CCSD(T)//ωB97X-D3(BJ) predicts that the gas-phase dissociative ionization e⁻ + Nb(O)HEt2 → Nb(O)Et2 + H⁺ + 2 e⁻ (remark: not checked against measurements; some of this molecule's thresholds have a large triples correction) has a 0 K thermochemical limit for the reaction of 16.68 eV.

harmonic transition-state theory on rev-vdW-DF2 gives the elementary step MoCl5(ads) + SiCl3(ads) → MoCl4(ads) + SiCl4(ads) on Mo/Si-terminated tetragonal MoSi2(110) (remark: this method missed its lab check on barriers) a log10 of the forward rate constant in site⁻¹ s⁻¹ at 200 °C and unit coverages of 4.6, a log10 of the forward rate constant in site⁻¹ s⁻¹ at 300 °C and unit coverages of 6.1, a log10 of the forward rate constant in site⁻¹ s⁻¹ at 400 °C and unit coverages of 7.1 and a log10 k_b (s⁻¹ per site, unit coverages) at 300 °C of 5.1.

transition-state theory on HSE06-D3(BJ)//r2SCAN+rVV10 with a ωB97M-V cluster correction predicts that the reaction O-H* + TiCp(OMe)3 → O-Ti(C5H5)(OMe)2* + MeOH (first ligand exchange) on α-cristobalite SiO2(101) surface with 4.9 single silanol groups/nm² (1.63 nm² cell) (remark: r2SCAN+rVV10 missed its lab check on barriers) has a log10 k for the surface reaction of the adsorbed reactant (k in s⁻¹, 100 °C) of 4.5, a log10 k for the surface reaction of the adsorbed reactant (k in s⁻¹, 200 °C) of 6.0, a log10 k for the surface reaction of the adsorbed reactant (k in s⁻¹, 300 °C) of 6.9 and a log10 k for the surface reaction of the adsorbed reactant (k in s⁻¹, 400 °C) of 7.6.

PBEsol on HSE06 geometries predicts that Au substituting for Ga in gallium(III) phosphide (GaP) (charge +1, spin 3/2, about Td symmetry, nucleus: P with 3 Ga at 2.36 to 2.37 Å and 1 Au at 2.42 Å, 2.42 Å from the atom with the most spin, mean of 4 alike) (remark: the ground state is unsure; a mean over unlike nuclei or directions; not a gapped ground state in this method; the isotropic part lacks core polarization; in a test radical the isotropic part was over 25% off the all-electron value) has a ³¹P isotropic hyperfine interaction a_iso of 38.7 MHz and an axial hyperfine parameter b of phosphorus-31 (with A∥ = a + 2b) of 22.6 MHz.

RPBE-D3//r2SCAN+rVV10 predicts that Cl2 adsorbed on the clean m-HfO2(001) surface (coverage 0.95 per nm², reacted: split into Cl (on Hf) and Cl (on O), 1 Cl-Cl bond opened) (remark: not checked against measurements; the surface is metastable, as it has a lower form; other products may be lower) has a reactive adsorption energy E_ads vs. gas-phase adsorbate (more negative = stronger binding) of -1.67 eV.

r2SCAN+rVV10//rev-vdW-DF2 gives the reaction Ni(Cp)* + H* → Ni* + CpH* on Ni(111) (remark: the same calculation in rev-vdW-DF2 missed its lab check; the saddle is only one stage's, and another may be higher; DFT didn't follow the whole path) an E_TS − E_IS, with the reactants adsorbed separately as the initial state of 1.33 eV.

LAK ΔSCF on r2SCAN geometries predicts that an O atom (neighbours Ga at 1.85 Å (which has 4 O), Ga at 1.92 Å (5 O), In at 2.06 Å (4 O)) in amorphous In-Ga-Zn-O (In:Ga:Zn = 1:2:1) (defect-free, quenched sample 6) (remark: not checked against measurements; a learned potential made the glass) has a core-electron binding energy shift ΔCEBE of O 1s from the O mean in the defect-free film of 0.05 eV.

r2SCAN on r2SCAN+rVV10 geometries gives an O atom (bonded to P, and to Cu of the surface) of intact adsorbed BuPO3H2 on bare Cu(111) (coverage 0.67 per nm²) a ground-state q_Bader(O) of -1.47 e, a q_Bader(O) with the core hole (hole charge included) of -0.87 e and an adsorbate's uptake of Bader electrons in response to core ionisation (overstates the charge transfer) of 0.31.

r2SCAN+rVV10 predicts that barium-doped Hf0.5Zr0.5O2 in the polar Pca2_1 phase, Ba on 3.12% of cation sites with compensating V_O on 1.56% of O sites ((111) film at +1% biaxial strain, one quasi-random Zr16Hf15BaO63 cell, uniform polarization reversal with the polar and spacer layers swapping roles) (remark: not checked against measurements) has a relative energy of the reversed state (initial state = 0, dopants not redistributed) of 23.2 meV per formula unit, a P_s along c (ΔP/2) of 47.3 μC cm⁻² and an out-of-plane P_s of 27.2 μC cm⁻².

HSE06 ΔSCF on r2SCAN+rVV10 geometries gives an O atom (in O3Ru; bonded to Ru) of reacted RuO4 (split into O2Ru (on Ge and Si), O (on Ge and Si) and O (on Si)) on Si0.5Ge0.5(100)-(2×1), with one Cl on each dimer atom (coverage 0.82 per nm²) (remark: its lab check passed, but had no case like this; one random arrangement of the alloy; other products may be lower; less sure, as electrons probably drifted into a level that the hole pulls down) an E_B(O 1s) (adsorbate-free surface E_vac = 0, calibrated to one experimental line) of 536.09 eV.

LAK ΔSCF on r2SCAN geometries predicts that an O atom (of a hydroxyl; neighbours Ga at 2.10 Å (which has 5 O), Zn at 2.14 Å (5 O), In at 2.19 Å (6 O); H at 0.971 Å; 0.97 Å from the defect) at interstitial H (charge -1; as a hydroxyl; nearest metals Ga at 2.3 Å, Ga at 2.5 Å, Ga at 2.6 Å, Zn at 2.6 Å and In at 2.6 Å) in amorphous In-Ga-Zn-O (In:Ga:Zn = 2:1:2) (remark: a learned potential made the glass; metals trap two of the electrons, and in HSE06 such forms are almost never as stable as charge +1; includes a lasting rearrangement of the glass; without the cell's charged background, about 0.2 eV higher per unit of positive charge) has a core-electron binding energy shift ΔCEBE of O 1s from the O mean in the defect-free film of 1.40 eV.

HSE06-D3(BJ)//r2SCAN+rVV10 predicts that the reaction Br* + H* → HBr(g) (recombinative desorption) at two neighbouring top atoms (Si-Br and Si-H) on otherwise H-covered Si(111) (1.15 nm² cell) (remark: not checked against measurements) has a ΔE_rxn (to separated products) of 3.31 eV, a reaction energy excluding product desorption of 3.05 eV and a desorption energy of the gas-phase product of 0.25 eV.

HSE06 on r2SCAN geometries gives an O atom (bonded to 1 Ga and 3 Zn; 3.38 Å from the defect) at an O vacancy holding one H (charge +1; as H on metal; the missing O was bonded to 1 Ga and 2 Zn; nearest metals Ga at 1.8 Å, Zn at 1.9 Å, Zn at 2.6 Å, Zn at 3.4 Å and Ga at 3.4 Å) in amorphous Ga-Zn mixed oxide with a molar Ga-to-Zn ratio of 1:2 (remark: such values missed their lab check; a learned potential made the glass) a ¹⁷O quadrupolar coupling constant C_Q of -1.53 MHz.

HSE06 hybrid DFT gives a defect pair of Mo substituting for In and the In vacancy in bixbyite indium sesquioxide (charge +1, spin 1/2, on the In site with 6 O at a mean 2.18 Å and the In site with 6 O at a mean 2.19 Å, about C1 symmetry, nucleus: In with 6 O at 2.11 to 2.27 Å, 2.22 Å from the atom with the most spin) (remark: this charge is never the stable one) a spin density integrated over the atom's Voronoi cell of -0.006 electrons, a N_s↑ − N_s↓ in the atom's PAW sphere of -0.003 electrons, an integrated p spin density inside the atomic PAW sphere of -0.006 electrons and an atomic d spin population ρ_d (PAW sphere) of -0.001 electrons.

PBEsol ΔSCF on r2SCAN+rVV10 geometries gives a surface O atom (bonded to H and Ti, and to C of the adsorbate; donating an H bond to O; 0.3 Å above the adsorbate-free surface's top heavy atom) beside intact adsorbed butanal on hydroxylated anatase TiO2(001) slab with 4.7 terminally bound OH per nm² of surface (coverage 0.78 per nm²) (remark: the real surface's full reconstruction is left out; at best metastable, as a reacted form is lower; a bond of the surface opens) an E_B(O 1s) (adsorbate-free surface E_vac = 0, calibrated to one experimental line) of 538.94 eV and an O 1s binding energy shift relative to the substrate peak of 3.25 eV.

rev-vdW-DF2 predicts that AlH(CH3)2(ads) on (Al,Co)-terminated CoAl(110) with CO(ads) already present at 6.6 nm⁻² (0.91 nm² cell) has a net atoms-in-molecules (AIM) charge of the adsorbate of 0.27 e, a work function change upon adsorption, ΔΦ of -0.17 eV and a top harmonic vibrational frequency of the adsorbed species of 3084 cm-1.

B2GP-PLYP-D3(BJ)//ωB97X-D3(BJ) gives the gas-phase dissociation TiH(iPr)3 → TiH(iPr)2 + iPr (remark: not checked against measurements) a dissociation energy at 0 K of 2.51 eV.

PBEsol on r2SCAN geometries gives Rh substituting for Mo in molybdenum monocarbide (MoC) in P-6m2 (rich limits set by the pure elements or spontaneous vacancies, ignoring other compounds) (remark: not checked against measurements) a solution energy of Rh under Mo-rich conditions, relative to bulk Rh of 1.73 eV and a solution energy of Rh under C-rich conditions, relative to bulk Rh of 1.28 eV.

HSE06 hybrid DFT predicts that a defect pair of Be substituting for Ga and C substituting for O in β-gallia (charge 0, spin 1/2, on the Ga site with 4 O at a mean 1.84 Å and the O site with 3 Ga at a mean 1.87 Å, about C1 symmetry, nucleus: Ga with 4 O at 1.92 to 2.19 Å and 1 C at 1.99 Å, 1.99 Å from the atom with the most spin) (remark: this charge is never the stable one; the isotropic part lacks core polarization) has a smallest-magnitude principal value of the ⁶⁹Ga hyperfine tensor of -57.9 MHz, a middle principal value of A(⁶⁹Ga) by magnitude of -74.2 MHz and a ⁶⁹Ga principal hyperfine coupling constant (largest in magnitude) of -76.6 MHz.

r2SCAN with semicore states predicts that a Ga atom (bonded to 4 O at 1.83 to 1.86 Å) in amorphous In-Ga-Zn oxide (In:Ga:Zn = 1:3:2) (defect-free, quenched sample 8) (remark: such values missed their lab check; a learned potential made the glass) has a gallium-71 quadrupolar coupling C_Q of 11.8 MHz.

HSE06 hybrid DFT gives interstitial W inside the layer of free-standing monolayer WSi2N4 (remark: the same atoms are lower as another defect; such sites, shapes and spins missed their lab check) a M_tot (spin only, q = +2) of 0.0 Bohr magnetons, a M_tot (spin only, q = +1) of 1 Bohr magnetons, a M_tot (spin only, q = 0) of 0.0 Bohr magnetons, a M_tot (spin only, q = -1) of 1 Bohr magnetons and a M_tot (spin only, q = -2) of 0.0 Bohr magnetons.

HSE06 hybrid DFT gives Ir substituting for Si in 4H-silicon carbide (4H polytype, charge -2, spin 3/2, on the hexagonal site of Si, about C3v symmetry, nucleus: Ir with 4 C at 2.06 to 2.08 Å, part of the defect and with the most spin) (remark: transition-metal guests' couplings missed their lab check; much of the isotropic part may be the PAW potential's error; the PAW potential made test molecules' isotropic parts too large; the orbital term is left out, and may be large; the isotropic part lacks core polarization; in a test radical the isotropic part was over 25% off the all-electron value) a ¹⁹³Ir isotropic hyperfine coupling constant A_iso of -28.6 MHz.

r2SCAN meta-GGA predicts that an O atom (bonded to 4 Zn; 2.88 Å from the defect) at an O vacancy holding one H (charge +1; as H on metal; the missing O was bonded to 1 In, 1 Ga and 2 Zn; nearest metals Zn at 1.8 Å, Zn at 1.9 Å, In at 2.2 Å, Ga at 2.3 Å and Zn at 3.4 Å) in amorphous In-Ga-Zn-O (In:Ga:Zn = 2:1:3) (remark: such values missed their lab check; a learned potential made the glass) has a ¹⁷O quadrupolar coupling constant C_Q of -2.58 MHz and an EFG asymmetry parameter η of 0.52.

r2SCAN meta-GGA predicts that Sn at the coherent interface of Ir(111) with Ru(0001) (one solute atom per 0.77 nm², matched at 1:1 surface cells, rotated by 0°, Ru strained by 0.5% and 0.5%) (remark: not checked against measurements; an idealized interface, with no sites tried inside the Ru; the conductor would break within itself first) has a free-surface segregation energy of a substitutional solute in iridium, segregated to the Ir fracture surface (negative if bound) of -2.10 eV.